First-principles data

In-Ga-Zn oxide (amorphous, 2:1:1 metal atomic ratio), O atom (neighbours Zn at 2.09 Å (which has 4 O), In at 2.11 Å (5 O), Zn at 2.27 Å (5 O), In at 2.28 Å (6 O)), quenched, defect-free, sample ID 5, 1 eV broadening applied, energy calibrant: measured ZnO peak / r2SCAN with a full core hole (remark: not checked against measurements; a learned potential made the glass) / X-ray absorption cross-section σ at O K-edge peak 1 of 2: 1.05 Mb / oxygen K-edge photoabsorption cross section at peak 2 of 2: 0.70 Mb